- tetragonal TiZrSr$_2$O$_6$ [P4mm]: r2SCAN energy relative to the Amm2 structure 6.59 meV/atom
- tetragonal BaTiO3 [P4mm]: r2SCAN energy relative to the Amm2 structure 1.57 meV/atom
- tetragonal PZT 50/50 [P4mm]: PBE (remark: doubtful: it includes the strain energy of another functional's geometry) energy relative to the Amm2 structure -11.85 meV/atom
- BaSrZr2O6 [Cmmm]: LDA (remark: doubtful: it includes the strain energy of another functional's geometry) energy relative to the Amm2 structure -5.41 meV/atom
- rhombohedral Pb$_2$SSe [R$\bar{3}$m]: rSCAN (remark: doubtful: it includes the strain energy of another functional's geometry) energy relative to the Amm2 structure -46.10 meV/atom